DFT results

an O-vacancy center near the dielectric/semiconductor interface of HfO₂/SiO₂/s-Si₀.₇₅Ge₀.₂₅(001) (strained to Si) (0.7 Å into the amorphous SiO2 from interface 1, the upper (001) face of Si0.75Ge0.25 against SiO2, total charge 0, reaction: Si-Si + H2 → Si-H + H-Si) was studied in r2SCAN + harmonic transition-state theory (remark: one path at one site in one model; only H's modes are counted; no tunnelling; not checked against measurements), where its kH/kD for the reverse reaction at 125 °C equals 3.3 and its kH/kD for the reverse reaction at 400 °C equals 2.1. oxygen vacancy (V_O) close to the interface between amorphous SiO₂ and amorphous InGaZnO₄ (model 2) (0.5 Å into the amorphous SiO2 from interface 2, total charge +2, reaction: H in the O vacancy + H on a nearby anion → the vacancy + H2) was studied in r2SCAN + harmonic transition-state theory (remark: one path at one site in one model; only H's modes are counted; no tunnelling; not checked against measurements), where its kH/kD for the reverse reaction at 125 °C equals 1.5 and its kH/kD for the reverse reaction at 400 °C equals 1.7. Within r2SCAN + harmonic transition-state theory, a near-interface As dangling-bond trap with Al, Ga and In back bonds (one of each) for Al₂O₃ on As-terminated In₀.₅Ga₀.₅As(001) (1.1 Å into the In0.5Ga0.5As from interface 1, the upper As-terminated (001) face of In0.5Ga0.5As against Al2O3, total charge +1, reaction: As-H → bare As + H in a nearby bond) (remark: one path at one site in one model; the bonds that change differ from those named; may include a change elsewhere in the stack; only H's modes are counted; no tunnelling; not checked against measurements) is found to have a kH/kD for the reverse reaction at 125 °C of 2.6 and a kH/kD for the reverse reaction at 400 °C of 1.9. a Si dangling bond with three Si back-bonds near the SiO₂/Si₀.₇₅Ge₀.₂₅(001) interface, the Si₀.₇₅Ge₀.₂₅ strained to Si (0.8 Å into the Si0.75Ge0.25 from interface 2, total charge +1, reaction: Si-H + H in a bond of the channel → bare Si + H2) was studied in r2SCAN + harmonic transition-state theory (remark: one path at one site in one model; only H's modes are counted; no tunnelling; the same calculation in HSE06 missed its lab check), where its kH/kD for the reverse reaction at 125 °C equals 2.2 and its kH/kD for the reverse reaction at 400 °C equals 2.0. a Si DB backed by three Si atoms near the Si(001)/Si₂N₂O interface (1.0 Å into the Si from interface 2, total charge +1, reaction: Si-H → bare Si + H in a nearby bond) was studied in r2SCAN + harmonic transition-state theory (remark: one path at one site in one model; the products have a lower arrangement; only H's modes are counted; no tunnelling; the same calculation in HSE06 missed its lab check), where its kH/kD for the reverse reaction at 125 °C equals 1.8 and its kH/kD for the reverse reaction at 400 °C equals 1.6. an O vacancy near the interface of amorphous SiO₂ on monolayer MoS₂ (2.5 Å into the amorphous SiO2 from interface 1, total charge 0, reaction: Si-Si + H2O → Si-OH + H-Si) was studied in r2SCAN+rVV10 + harmonic transition-state theory (remark: one path at one site in one model; only H's modes are counted; no tunnelling; not checked against measurements), where its kH/kD for the reverse reaction at 125 °C equals 1.8 and its kH/kD for the reverse reaction at 400 °C equals 1.6. O-vacancy defect near the interface of an amorphous Al₂O₃ film on amorphous In₃GaZn₂O₈ (6.7 Å into the amorphous In3GaZn2O8 from interface 2, total charge 0, reaction: the O vacancy + H2 → 2 H on its cations) was studied in r2SCAN + harmonic transition-state theory (remark: one path at one site in one model; an end point may not be fully relaxed; more than one step, with one saddle converged; only H's modes are counted; no tunnelling; not checked against measurements), where its kH/kD for the reverse reaction at 125 °C equals 1.9 and its kH/kD for the reverse reaction at 400 °C equals 1.6. A Si dangling bond (backed by three Si, a centre of the Pb family) near the interface of Si(110)/SiO₂ interface (0.9 Å into the Si from interface 1, total charge 0, reaction: Si• + H2O → Si-OH + H) was studied in r2SCAN + harmonic transition-state theory (remark: one path at one site in one model; the bonds that change differ from those named; the released atom ends up bonded, not free; only H's modes are counted; no tunnelling; not checked against measurements), where its kH/kD for the reverse reaction at 125 °C equals 2.6 and its kH/kD for the reverse reaction at 400 °C equals 1.9. a near-interface C dangling bond with three Si back-bonds at Al₂O₃/4H-SiC(0001) (1.0 Å into the 4H-SiC from interface 2, the C face, (000-1), of 4H-SiC against Al2O3, total charge 0, reaction: C-H → bare C + H in a nearby bond) was studied in r2SCAN + harmonic transition-state theory (remark: one path at one site in one model; the products have a lower arrangement; only H's modes are counted; no tunnelling; the same calculation in HSE06 missed its lab check), where its kH/kD for the reverse reaction at 125 °C equals 3.4 and its kH/kD for the reverse reaction at 400 °C equals 2.2. a Ge DB backed by three Ge atoms near the Ge(001)/Al₂O₃ interface (0.7 Å into the Ge from interface 1, the upper (001) face of Ge against Al2O3, total charge 0, reaction: Ge• + H2O → Ge-OH + H) was studied in r2SCAN + harmonic transition-state theory (remark: one path at one site in one model; the released atom ends up bonded, not free; only H's modes are counted, with one too many at the saddle; no tunnelling; not checked against measurements), where its kH/kD for the reverse reaction at 125 °C equals 2.6 and its kH/kD for the reverse reaction at 400 °C equals 1.7. Within r2SCAN + harmonic transition-state theory, an O vacancy near the interface of amorphous ZrO2 on amorphous SiO2 (0.3 Å into the amorphous ZrO2 from interface 1, total charge 0, reaction: the O vacancy + H2 → 2 H on its cations) (remark: one path at one site in one model; the H2 is bound to the site; may include a change elsewhere in the stack; only H's modes are counted; no tunnelling; not checked against measurements) is found to have a kH/kD for the reverse reaction at 125 °C of 2.0 and a kH/kD for the reverse reaction at 400 °C of 1.6. V_O near the orthorhombic Hf₀.₅Zr₀.₅O₂(100)/amorphous SiO₂ interface (0.3 Å into the orthorhombic Hf0.5Zr0.5O2 from interface 1, total charge 0, reaction: the O vacancy + H2 → 2 H on its cations) was studied in r2SCAN + harmonic transition-state theory (remark: one path at one site in one model; the bonds that change differ from those named; only H's modes are counted; no tunnelling; not checked against measurements), where its kH/kD for the reverse reaction at 125 °C equals 2.4 and its kH/kD for the reverse reaction at 400 °C equals 1.8. a threefold-coordinated Ge with two Si and one Ge neighbours and an unpaired dangling bond, near SiO₂ on relaxed Si₀.₂₅Ge₀.₇₅(001) (0.9 Å into the Si0.25Ge0.75 from interface 1, total charge 0, reaction: Ge-H → bare Ge + H in a nearby bond) was studied in r2SCAN + harmonic transition-state theory (remark: one path at one site in one model; the products have a lower arrangement; only H's modes are counted, with one too many at the saddle; no tunnelling; the same calculation in HSE06 missed its lab check), where its kH/kD for the reverse reaction at 125 °C equals 1.2 and its kH/kD for the reverse reaction at 400 °C equals 1.1. an O vacancy near the interface of amorphous Al₂O₃ on cubic bixbyite In₂O₃(001) (0.0 Å into the amorphous Al2O3 from interface 2, total charge +1, reaction: H in the O vacancy → the vacancy + H on a nearby anion) was studied in r2SCAN + harmonic transition-state theory (remark: one path at one site in one model; the products have a lower arrangement; only H's modes are counted; no tunnelling; not checked against measurements), where its kH/kD for the reverse reaction at 125 °C equals 4.8 and its kH/kD for the reverse reaction at 400 °C equals 2.6. Within r2SCAN + harmonic transition-state theory, a near-interface Ga dangling bond backed by three N, Si₃N₄ on the polar faces of Al₀.₂₅Ga₀.₇₅N (0.6 Å into the Al0.25Ga0.75N from interface 1, the metal face, (0001), of Al0.25Ga0.75N against Si3N4, total charge 0, reaction: Ga• + H2O → Ga-OH + H) (remark: one path at one site in one model; the bonds that change differ from those named; a higher saddle may be missing; the products have a lower arrangement; only H's modes are counted; no tunnelling; not checked against measurements) is found to have a kH/kD for the reverse reaction at 125 °C of 1.7 and a kH/kD for the reverse reaction at 400 °C of 1.6. an O vacancy near the interface of La-doped HfO2/SiO2 on Si(001) (4.8 Å into the amorphous HfO2 from interface 2, the first interface of SiO2 with HfO2, total charge +1, reaction: H in the O vacancy → the vacancy + H on a nearby anion) was studied in r2SCAN + harmonic transition-state theory (remark: one path at one site in one model; the products have a lower arrangement; only H's modes are counted; no tunnelling; not checked against measurements), where its kH/kD for the reverse reaction at 125 °C equals 4.9 and its kH/kD for the reverse reaction at 400 °C equals 2.7. a regular Al-Sn bond near the interface of amorphous Al2O3 on SnO(001) (0.7 Å into the SnO from interface 1, total charge 0, reaction: Al-Sn + H2 → Al-H + H-Sn) was studied in r2SCAN+rVV10 + harmonic transition-state theory (remark: one path at one site in one model; only H's modes are counted; no tunnelling; not checked against measurements), where its kH/kD for the reverse reaction at 125 °C equals 2.0 and its kH/kD for the reverse reaction at 400 °C equals 1.7. O-vacancy defect near the interface of an amorphous HfO₂ film on amorphous In₃GaZn₂O₈ (0.5 Å into the amorphous In3GaZn2O8 from interface 2, total charge +1, reaction: H in the O vacancy → the vacancy + H on a nearby anion) was studied in r2SCAN + harmonic transition-state theory (remark: one path at one site in one model; may include a change elsewhere in the stack; the products have a lower arrangement; only H's modes are counted; no tunnelling; not checked against measurements), where its kH/kD for the reverse reaction at 125 °C equals 3.9 and its kH/kD for the reverse reaction at 400 °C equals 2.3. a Si dangling bond (three C back bonds) near the interface of SiO₂ with the polar faces of 4H-SiC (0.8 Å into the 4H-SiC from interface 1, the Si face, (0001), of 4H-SiC against SiO2, total charge 0, reaction: Si-H → bare Si + H in a nearby bond) was studied in r2SCAN + harmonic transition-state theory (remark: one path at one site in one model; the bonds that change differ from those named; a lower spin state wasn't relaxed; only H's modes are counted, with one too many at the saddle; no tunnelling; the same calculation in HSE06 missed its lab check), where its kH/kD for the reverse reaction at 125 °C equals 1.2 and its kH/kD for the reverse reaction at 400 °C equals 1.1. a Si DB backed by three Si atoms near the Si(001)/HfO₂ interface (0.6 Å into the Si from interface 1, the upper (001) face of Si against HfO2, total charge 0, reaction: Si-H → bare Si + H in a nearby bond) was studied in r2SCAN + harmonic transition-state theory (remark: one path at one site in one model; the products have a lower arrangement; only H's modes are counted; no tunnelling; the same calculation in HSE06 missed its lab check), where its kH/kD for the reverse reaction at 125 °C equals 1.8 and its kH/kD for the reverse reaction at 400 °C equals 1.6. Within r2SCAN + harmonic transition-state theory, a Si dangling bond (backed by two Si and one Ge, a model of the Pb1 centre) near the interface of SiO₂ on strained Si₀.₅Ge₀.₅(001), lattice-matched in-plane to Si (1.0 Å into the Si0.5Ge0.5 from interface 1, total charge +1, reaction: Si-H → bare Si + H in a nearby bond) (remark: one path at one site in one model; only H's modes are counted; no tunnelling; the same calculation in HSE06 missed its lab check) is found to have a kH/kD for the reverse reaction at 125 °C of 1.8 and a kH/kD for the reverse reaction at 400 °C of 1.6. an O vacancy near the interface of amorphous Al2O3 on amorphous InGaZnO4 (2.4 Å into the amorphous InGaZnO4 from interface 1, total charge +1, reaction: H in the O vacancy → the vacancy + H on a nearby anion) was studied in r2SCAN + harmonic transition-state theory (remark: one path at one site in one model; the products have a lower arrangement; only H's modes are counted; no tunnelling; not checked against measurements), where its kH/kD for the reverse reaction at 125 °C equals 5.3 and its kH/kD for the reverse reaction at 400 °C equals 2.8. Within r2SCAN + harmonic transition-state theory, an O vacancy near the interface of amorphous HfO2 on amorphous SiO2 (1.2 Å into the amorphous HfO2 from interface 1, total charge +2, reaction: H in the O vacancy + H on a nearby anion → the vacancy + H2) (remark: one path at one site in one model; an end point may not be fully relaxed; may include a change elsewhere in the stack; only H's modes are counted; no tunnelling; not checked against measurements) is found to have a kH/kD for the reverse reaction at 125 °C of 2.3 and a kH/kD for the reverse reaction at 400 °C of 2.1. an O vacancy near the interface of amorphous HfO2 on amorphous Al2O3 (1.9 Å into the amorphous HfO2 from interface 1, total charge +2, reaction: H in the O vacancy + H on a nearby anion → the vacancy + H2) was studied in r2SCAN + harmonic transition-state theory (remark: one path at one site in one model; only H's modes are counted; no tunnelling; not checked against measurements), where its kH/kD for the reverse reaction at 125 °C equals 2.4 and its kH/kD for the reverse reaction at 400 °C equals 2.1.